Simulation summary

Calculations on H_i in a-InGaZnO<sub>4</sub> (quench rate 3 K/ps) (charge -1, as a hydroxyl whose O is bonded to Zn at 2.04 Å, Ga at 2.06 Å, Zn at 2.15 Å, with the next O 2.17 Å from H) with DFT-r2SCAN (remark: a learned potential made the glass; this method's wavenumbers just missed their lab check) yield an O-H stretching vibration wavenumber without anharmonic correction of 3607 cm⁻¹, an interatomic distance of the O–H bond of 0.972 Å and a Bader charge on H of 0.59 e.

Calculations on the reaction O-SiH2I* + NH2 → O-SiHI* + NH3 (hydrogen abstraction by a radical; following O-H* + SiH2I2 → O-SiH2I* + HI; the grafted Si is bonded to one O of the surface) on SiO<sub>2</sub>(101) (α-cristobalite, 4.9 single silanols/nm²) (1.63 nm² cell) with r²SCAN+rVV10 yield a vacuum-aligned highest occupied eigenvalue of the initial slab of -7.12 eV, a lowest unoccupied eigenvalue of the slab prior to the step (E<sub>vac</sub> = 0) of -1.46 eV and a change in outward dipole moment per cell from the initial surface to the transition state of 0.26 e Å.